DFT results

formula  symmetry  system  experiment  theory  remark  result
YAuS2  P3m1, no. 156  (11-20) face, t_film = 4.4 Å  -  revPBE  -  ionization energy 4.73 eV
WTaGeSi3  Amm2, no. 38  -  -  PET-OMat-S (machine-learned potential)  without LO-TO splitting  highest optical phonon frequency at Γ 367 cm-1
ReW3  R-3m, no. 166  (0001) face, t_film = 3.6 Å  -  GGA-PBEsol  -  E_surf 3.62 J/m2
ordered Al0.75In0.25  I4/mmm, no. 139  Sn_{Al} (site 2 of 2), 1-in-24 replacement  -  GGA-PBEsol  -  substitution energy E_sub 0.30 eV
SnTiGe2O8  Cmmm, no. 65  neutral V_{Ge}, supercell size: 24 atoms, reference: pure elements  -  GGA-PBEsol  doubtful  formation energy E_f 11.68 eV
GeBi2Te4  R-3m, no. 166  -  -  r²SCAN+rVV10  -  conduction-band effective mass 0.12 m₀
TiSiC2  P3m1, no. 156  neutral Ti_{Si}, supercell size: 36 atoms, reference: pure elements  -  revTPSS  doubtful: it includes the strain energy of another functional's geometry  formation energy E_f -0.37 eV
ordered Mg0.5Cd0.5Cl2  C2/m, no. 12  -  -  PBE+D3(BJ)  -  E_form -1.58 eV/atom
Sn3S2Se4  C2/m, no. 12  atomically thin sheet, layer count 1  -  HSE06@PBE  -  ionization energy 6.45 eV
alpha-V2O5  -  (010) face, t_film = 11.7 Å  V2O5 (Pmmn): electron affinity 6.46 eV  r2SCAN meta-GGA  -  CBM depth below vacuum 5.47 eV
wurtzite CdS  P63mc  As substituting for S, 1 in 18  -  PBE+D3(BJ)  doubtful: it includes the strain energy of another functional's geometry  substitution energy E_sub 2.59 eV
α-SnO  -  Sb_{Sn}, 1-in-16 replacement  -  optB88-vdW  doubtful: it includes the strain energy of another functional's geometry  substitution energy E_sub 1.28 eV
Hg2Cd4SeS5  P3m1, no. 156  -  -  Stillinger-Weber (force field)  -  Hill shear modulus 33.27 GPa; aggregate Young's modulus Y (VRH) 84.67 GPa; C11 109.8 GPa; C12 39.44 GPa; C13 36.58 GPa; C33 113.8 GPa
CSi3  R3m, no. 160  (11-20) face, t_film = 8.3 Å  -  WC  -  electronic density of states near the Fermi level (within about 0.2 eV) 0.289 states/eV per atom
FeSi-type RuSi  P213, no. 198  As_{Si}, 1-in-16 replacement  -  PW91  doubtful: it includes the strain energy of another functional's geometry  substitution energy E_sub 1.30 eV
In2CS  P3m1, no. 156  neutral S_{In} (4-fold site), simulation box of 36 atoms  -  PBE+D3(BJ)  -  total spin moment per cell 1 Bohr magnetons; largest local magnetic moment (spin contribution) 0.425 Bohr magnetons